Calculated properties

Crystal	Symmetry	System	Functional	Remark	Result
Si(110), with one H on each top Si atom	-	SiH3Cl adsorbed, 1.25 nm² cell, gas at 10 Pa	transition-state theory on rev-vdW-DF2//r2SCAN+rVV10	not checked against measurements	log10 of the equilibrium fractional coverage by the intact molecule, ignoring reactions (250 °C) -9.3
ZnO	-	substitutional Sn impurity at the Zn site (SnZn), charge +1, spin 1/2, about C3v symmetry, nucleus: O with 1 Sn at 2.02 Å and 3 Zn at 2.04 Å, 2.02 Å from the atom with the most spin, mean of 4 alike	HSE06 hybrid DFT	probably depends on the cell's size	isotropic ¹⁷O hyperfine coupling a -138 MHz; axial ¹⁷O hyperfine coupling b (A∥ = a + 2b) -9.44 MHz; quadrupole coupling eQVzz/h of ¹⁷O -2.73 MHz; field-gradient asymmetry η 0.09; net spin on the atom (in its Voronoi cell) 0.075 electrons; net s spin on the atom (in its PAW sphere) 0.015 electrons
reaction Mo(C6H6)2* → Mo(cyclo[CCHCHCHCHCH])(C6H6)* + H* on Mo(110) precovered with 11.4 O per nm²	-	1.75 nm² cell	harmonic transition-state theory on RPBE//rev-vdW-DF2	includes a transfer of charge that depends on the cell, and is probably overstated; the layer has a lower arrangement that the search missed; the barrier may be too high, as the path starts above the reactants' lowest state; the layer rearranges into a higher form than its reference, and a lower one may exist	log10 of the forward rate constant in s⁻¹ (200 °C) -8.7; log10 of the forward rate constant in s⁻¹ (300 °C) -4.9; log10 of the forward rate constant in s⁻¹ (400 °C) -2.3
adsorbed CH3N(CH)CH3 on Ir(111)	-	-	RPBE//rev-vdW-DF2	the same calculation in rev-vdW-DF2 missed its lab check	formation energy (against CH4(g), NH3(g) and H2(g)) 3.41 eV
the reactant complex of the gas-phase ligand exchange Ga(C2H5)3 + AlCl3 → Ga(C2H5)2Cl + Al(C2H5)Cl2	-	singlet	ωB97X-D3(BJ)	-	entropy at 298 K and 1 bar relative to the separated reactants -175.5 J/(mol K); C-Al distance (additional bond between the two reactants) 2.35 Å; C-Al Mayer bond order (additional bond between the two reactants) 0.31; H-Al distance (additional bond between the two reactants) 2.00 Å; H-Al Mayer bond order (additional bond between the two reactants) 0.16; total Hirshfeld charge on the first reactant's atoms 0.06 e
silanol-terminated alpha-quartz SiO2 (0001) surface, 9.7 OH nm⁻², all geminal	-	etch step (*O)2Si(OH)2 + HF(g) + H2O(g) → (*O)SiF(OH)2 + *OH + H2O(g) (HF breaking the Si-O back bond, with H2O as the proton's relay), 1.44 nm² cell	RPBE//r2SCAN+rVV10	not checked against measurements	co-adsorption energy of both molecules before reaction (negative if bound) -0.57 eV; reaction energy (from the separated reactants to the separated products) 0.86 eV; reaction energy (from the separated reactants to the separated products, at the best site found) 0.05 eV; reaction energy (from the separated reactants to the adsorbed products, before desorption) 0.70 eV
the gas-phase dissociative electron attachment e⁻ + MoO2(OMe) → MoO(OMe)⁻ + O	-	-	r2SCAN-D4//ωB97X-D3(BJ)	not checked against measurements	thermochemical threshold energy at 0 K 5.81 eV
the aqueous conversion of [Y(H2PO4)(H2O)7]²⁺ (square antiprismatic, singlet, ligand bound by 1 phosphoryl O, protonated at phosphoryl O ×2) to [Y(H2PO4)(H2O)8]²⁺ (tricapped trigonal prismatic, singlet, ligand bound by 1 phosphoryl O, protonated at phosphoryl O ×2)	-	balanced by liquid water; ligand, in any protonation state: phosphate	ωB97M-V/SMD//B3LYP-D4 with no outer waters	not checked against measurements	standard Gibbs energy change at 25 °C 11.7 kJ/mol
amorphous In-Ga-Zn oxide (In:Ga:Zn = 2:1:2)	-	Ga atom (bonded to 4 O; 1.81 Å from the defect) at an O vacancy (charge +2; the missing O was bonded to 1 Ga and 3 Zn; nearest metals Ga at 1.8 Å, Zn at 2.0 Å, Zn at 2.2 Å, Zn at 2.7 Å and In at 3.6 Å)	r2SCAN meta-GGA	such values missed their lab check; a learned potential made the glass	quadrupole coupling C_Q of ⁷¹Ga 17.3 MHz; field-gradient asymmetry η 0.35
the gas-phase reaction RuCp(allyl)(CO) + NH3 → RuCp(NH2)(CO) + propene	-	-	ωB97M-V//PBE0-D3(BJ)	not checked against measurements	reaction enthalpy at 298 K 93.7 kJ/mol; Gibbs energy of reaction at 298 K and 1 bar 80 kJ/mol; Gibbs energy of reaction at 500 K and 1 bar 71 kJ/mol; Gibbs energy of reaction at 700 K and 1 bar 63 kJ/mol
attack of F⁻(aq) that cleaves the Hf–O linkage in Hf(OH)3–OSi(OH)3 (a molecular model of hafnium silicate)	-	3 further explicit waters, etchant at 1 mol/L, a path on which the metal first binds the new group	ωB97M-V/SMD//B3LYP-D4	this method missed its lab check; the metal has fewer neighbors than in many solids, so may react far more easily than its film; the metal may hold too few waters; ωB97M-V's barriers on metals are below measured ones; forms with a further bridge, which can be much lower, were left out	gas-phase electronic part of the Gibbs energy barrier at 25 °C 39.2 kJ/mol; continuum solvation part of the Gibbs energy barrier at 25 °C 19.1 kJ/mol; zero-point part of the Gibbs energy barrier at 25 °C -5.0 kJ/mol; thermal enthalpy part of the Gibbs energy barrier at 25 °C -1.7 kJ/mol; entropic (-TΔS) part of the Gibbs energy barrier at 25 °C 2.4 kJ/mol
IrAl	Pm-3m	free-standing 2.96 nm thick (110) film, 14 atomic layers	PBEsol on rescaled r2SCAN geometries	this method missed its lab check on elements' work functions	work function 5.13 eV
short-circuited NbN(111)/Al0.75Y0.25N(0001)/NbN(111) capacitor with a wurtzite film and N-terminated electrodes	-	8 cation planes thick, ordered alloy with zigzag chains of the rarer cation, rock-salt NbN strained to fit the film, abrupt single-domain model	LDA on r2SCAN+rVV10 geometries	the same calculation in r2SCAN+rVV10 missed its lab check; the electrode is strained by up to 7.4%; an electrode reconstructed; includes any change in the interface's bonding	change in the electron barrier on polarization switching (pointing away from the electrode minus toward it) 0.28 eV
gaseous NiCl2(NHMe2)	-	name: dichloro(dimethylamine)nickel	ωB97M-V without VV10//ωB97X-D3(BJ)	not checked against measurements	mean static electronic polarizability 13.5 Å³
the reaction Si(CH3)2(OC(CH3)(CHC(CH3)(O)))* → Si(CH3)(OC(CH3)(CHC(CH3)(O)))* + CH3* on Co(0001)	-	-	optB88-vdW//rev-vdW-DF2	the same calculation in rev-vdW-DF2 missed its lab check	activation barrier from the adsorbed reactant 0.66 eV
Si42C10O64 model of amorphous silicon oxycarbide containing 9 at.% carbon and no hydrogen	-	one triplet O2 molecule	rev-vdW-DF2 on r2SCAN+rVV10 geometries	not checked against measurements; the glass is a bond-switching model; the search can miss sites where the gas takes an electron or reacts; in some cells the barrier is only a lower bound for its path	barrier to permeation (highest point of the easiest path through the glass, relative to the free gas, median over 5 cells) 0.49 eV; barrier to diffusion (highest point of the easiest path through the glass, relative to the lowest site, median over 5 cells) 0.78 eV
Al0.25Ga0.75N(0001) with an overlayer of Al2O3	-	O atom (bonded to 3 Al at 1.76 to 1.93 Å; 4.4 Å from the defect's centre; 1.4 Å into the amorphous Al2O3 from the interface at the N face (000-1) of Al0.25Ga0.75N) at an O vacancy (charge +2; 1.1 Å into the amorphous Al2O3 from the interface at the N face (000-1) of Al0.25Ga0.75N) in a stack	PBEsol ΔSCF on HSE06 geometries	atoms' shifts narrowly missed their lab check; one small model of the interface; the glass has partly ordered; includes a wider rearrangement of the stack; not converged with the cell's size	core-level O 1s binding-energy shift (relative to the mean line inside the amorphous Al2O3 without the defect) 0.28 eV; initial-state part of the O 1s shift (relative to the mean line inside the amorphous Al2O3 without the defect) 0.39 eV
gas-phase dissociation PMe⁻ → P + CH3⁻	-	-	ωB97M-V//ωB97X-D3(BJ)	not checked against measurements	dissociation energy at 0 K 3.37 eV
TiN(111), with a full layer of O in the places of the next N, and H on one O in three	-	etch step *Ti + *OH + HCl(g) → *Ti-Cl + H2O(g) (HCl turning OH into H2O), 0.93 nm² cell	RPBE//r2SCAN+rVV10	not checked against measurements; a better way to the gas may need less; a lower path may exist; a surface atom is also pulled from its site	overall barrier (largest rise from any state to a later one, desorption included) 2.14 eV
near-interface V_O at the 4H-SiC(0001)/Al2O3 interface	-	2.9 Å into the amorphous Al2O3 from interface 1, the Si face, (0001), of 4H-SiC against Al2O3, at a site bonded to 3 Al	TASK	one site in one model; a metastable level in HSE06; the same calculation in HSE06 missed its lab check	transition level above valence band of 4H-SiC (+1/0) 0.55 eV
non-crystalline In-Ga oxide of metal composition In:Ga = 2:1	-	O atom (bonded to 3 In and 1 Ga; 3.39 Å from the defect) at an O vacancy holding two H (charge 0; as two H on metals; the missing O was bonded to 4 In; nearest metals In at 2.1 Å, In at 2.2 Å, In at 2.6 Å, In at 2.6 Å and In at 3.5 Å)	HSE06 on r2SCAN geometries	such values missed their lab check; a learned potential made the glass	quadrupole coupling C_Q of ¹⁷O 3.00 MHz
zinc-blende SiGe	F-43m	interstitial H next to interstitial O, an ordered alloy, charge -1, atom: O with 1 Si at 1.64 Å and 1 Ge at 1.83 Å, part of the defect	HSE06 ΔSCF on r2SCAN geometries	such values missed their lab check; one k-point can split like atoms by about 0.3 eV	core-level O 1s binding-energy shift (relative to interstitial O at charge 0) -0.50 eV
MoSi2	I4/mmm	C11b structure, in compression along [100], other stresses relaxed	DFT (PBEsol)	past the first instability in r2SCAN	true compressive stress (at 12% compressive strain) 47.5 GPa; true compressive stress (at 14% compressive strain) 52.8 GPa; true compressive stress (at 14.7% compressive strain) 53.2 GPa; true compressive stress (at 15% compressive strain) 53.0 GPa; true compressive stress (at 15.5% compressive strain) 52.1 GPa; true compressive stress (at 16% compressive strain) 21.7 GPa
t-phase HfO2 (P42/nmc) doped with 3.12% Gd (cation-site basis) and 1.56% F (anion-site basis)	-	stress-free, one quasi-random Hf31GdO63F cell	r2SCAN+rVV10	-	effective coordination number of Gd 7.6; mean bond length of Gd 2.304 Å; effective coordination number of Hf 6.5; mean bond length of Hf 2.136 Å; effective coordination number of O 3.3; mean bond length of O 2.139 Å